Computed values

| Compound | Space group | System | Functional | Volume [Å³ per atom] |
|---|---|---|---|---|
| AuCuAl4 | I422 | +1% uniaxial strain along [001] | PBEsol | 16 |
| Hg2Zn5S6Te | R3m, rhombohedral | -1% (0001) biaxial strain | r²SCAN+D3(BJ) | 22 |